formula  case  method  remark  segregation energy E_seg (zero: solute substituting in bulk CuAl2, negative: bound) [eV]
θ-CuAl2 with Mn substituted on Cu sites at the (101)[010] symmetric tilt grain boundary  substituting for Cu in the grain-boundary plane, one solute per 0.92 nm² of GB area  r²SCAN  not checked against measurements; a lower structure of the clean boundary exists  0.05